{"compound": "Mo(cyclo-C(CH₂)CHCHCHCHCH)* → Mo* + cyclo-C(CH₂)CHCHCHCHCH* on Mo(110)", "method": "harmonic transition-state theory on r2SCAN+rVV10//rev-vdW-DF2", "remark": "the same calculation in rev-vdW-DF2 missed its lab check on barriers", "log10(k1/s⁻¹), forward step, T = 200 °C": 5.8, "log10(k1/s⁻¹), forward step, T = 300 °C": 7.0, "log10(k1/s⁻¹), forward step, T = 400 °C": 7.9, "log₁₀(k_−1/s⁻¹), reverse step, per site with θ = 1 for each reacting adsorbate, T = 300 °C": 6.2}
{"compound": "surface reaction Ru(C₂H₅)(ads) + H(ads) → Ru(ads) + C₂H₆(ads) on Ru(101̄1)", "method": "harmonic transition-state theory on RPBE//rev-vdW-DF2", "remark": "the saddle is only one stage's, and another may be higher; DFT didn't follow the whole path", "log10(kf/s⁻¹) at 200 °C, per site at unit coverages": 3.0, "log10(kf/s⁻¹) at 300 °C, per site at unit coverages": 4.8, "log10(kf/s⁻¹) at 400 °C, per site at unit coverages": 6.1, "log₁₀(k_−1/s⁻¹), reverse step, per site with θ = 1 for each reacting adsorbate, T = 300 °C": 10.4}